First-principles data

Compound; System; Method; Remark; Result
C2H5* → CH3CH* + H* on the N-terminated ε-TaN(10-11) surface; -; harmonic transition-state theory on rev-vdW-DF2; this method missed its lab check on barriers; "200 °C forward rate constant, log10(k/s⁻¹) 6.0; 300 °C forward rate constant, log10(k/s⁻¹) 7.3; 400 °C forward rate constant, log10(k/s⁻¹) 8.3; log₁₀(k_−1/s⁻¹), reverse step, per site with θ = 1 for each reacting adsorbate, T = 300 °C 1.8"
elementary step SiBr2I2* + * → SiBrI2* + Br* on C54-TiSi2(111) with Si termination; -; harmonic transition-state theory on RPBE//rev-vdW-DF2; "the path may rise further; only an estimate, as no saddle converged; further bonds break past the saddle; the reactant is unbound in this method, so this means little"; "200 °C forward rate constant, log10(k/s⁻¹) 7.9; 300 °C forward rate constant, log10(k/s⁻¹) 8.8; 400 °C forward rate constant, log10(k/s⁻¹) 9.4"
surface reaction SiH2Cl2(ads) → SiHCl2(ads) + H(ads) on Ni/Si-terminated NiSi(111) with 2.6 Si adatoms per nm²; surface cell area 1.16 nm²; harmonic transition-state theory on rev-vdW-DF2; this method missed its lab check on clean surfaces' barriers; "200 °C forward rate constant, log10(k/s⁻¹) 8.7; 300 °C forward rate constant, log10(k/s⁻¹) 9.2; 400 °C forward rate constant, log10(k/s⁻¹) 9.5; log₁₀(k_−1/s⁻¹), reverse step, per site with θ = 1 for each reacting adsorbate, T = 300 °C 3.8; log10 of the reactive sticking probability at 300 °C -3.4"
reaction Al(Cp)* → Al* + (Cp)* on Al-terminated Al3Ti(110); -; harmonic transition-state theory on optB88-vdW//rev-vdW-DF2; the same calculation in rev-vdW-DF2 missed its lab check on barriers; "200 °C forward rate constant, log10(k/s⁻¹) 4.8; 300 °C forward rate constant, log10(k/s⁻¹) 6.1; 400 °C forward rate constant, log10(k/s⁻¹) 7.1; log₁₀(k_−1/s⁻¹), reverse step, per site with θ = 1 for each reacting adsorbate, T = 300 °C 9.1; log10 of the reactive sticking probability at 300 °C 0.0"
bond scission in Si3H8* yielding SiH3SiHSiH3* + H* on Si-terminated CoSi2(111) after adsorption of an additional 16.1 Si atoms nm⁻²; surface cell area 1.12 nm²; harmonic transition-state theory on optB88-vdW//rev-vdW-DF2; the same calculation in rev-vdW-DF2 missed its lab check on clean surfaces' barriers; "200 °C forward rate constant, log10(k/s⁻¹) 6.8; 300 °C forward rate constant, log10(k/s⁻¹) 7.8; 400 °C forward rate constant, log10(k/s⁻¹) 8.5; log₁₀(k_−1/s⁻¹), reverse step, per site with θ = 1 for each reacting adsorbate, T = 300 °C 0.1; log10 of the reactive sticking probability at 300 °C -3.9"
the reaction Ti(NH)Br* + H* → Ti(NH)* + HBr* on N/Ti-terminated TiN(100); -; harmonic transition-state theory on optB88-vdW//rev-vdW-DF2; "the same calculation in rev-vdW-DF2 missed its lab check on barriers; freeing the products takes more than this barrier; only an estimate, as no saddle converged; a reactant or product has no intact minimum"; "log10 k_fwd (s⁻¹ per site, unit coverages) at 200 °C -15.9; log10 k_fwd (s⁻¹ per site, unit coverages) at 300 °C -10.7; log10 k_fwd (s⁻¹ per site, unit coverages) at 400 °C -7.0"
the reaction Ru(C2H5)(CO)2* → Ru(C2H5)(CO)* + CO* on Ru(10-11); -; harmonic transition-state theory on r2SCAN+rVV10//rev-vdW-DF2; the same calculation in rev-vdW-DF2 missed its lab check on barriers; "200 °C forward rate constant, log10(k/s⁻¹) 11.6; 300 °C forward rate constant, log10(k/s⁻¹) 11.8; 400 °C forward rate constant, log10(k/s⁻¹) 11.9; log₁₀(k_−1/s⁻¹), reverse step, per site with θ = 1 for each reacting adsorbate, T = 300 °C 10.0"
the reaction Al(CH3)3* → Al(CH3)2* + CH3* on Al/Ni-terminated NiAl(110) precovered with 5.3 CH3 per nm²; 0.94 nm² cell; harmonic transition-state theory on rev-vdW-DF2; "this method missed its lab check on clean surfaces' barriers; the saddle has no imaginary mode on a rigid slab; may be too fast, as any rise to the separated fragments isn't counted"; "200 °C forward rate constant, log10(k/s⁻¹) 10.6; 300 °C forward rate constant, log10(k/s⁻¹) 10.9; 400 °C forward rate constant, log10(k/s⁻¹) 11.1; log10 of the unblocked reaction probability per gas-surface encounter at 300 °C (no blocking by the layer) -0.2"